First-principles data

When the reaction Hf(HN(CH3)2)(NH2)(Cp)* → Hf(NH2)(Cp)* + HN(CH3)2* on Hf/N-terminated HfN(100) is calculated with rev-vdW-DF2 (remark: this method puts whole depositions too far uphill), the reaction energy (each species adsorbed separately) is -0.76 eV.